PET-OMat-S (machine-learned potential) run on NbCr5RuPd [Pmm2] finished: formation enthalpy = 0.16 eV per atom
DFT-PBEsol run on Au₂Cu₃InSn₆ [P3̄m1, no. 164], (101̄0) facet, t_film = 3.7 Å finished: surface energy γ = 0.64 J/m^2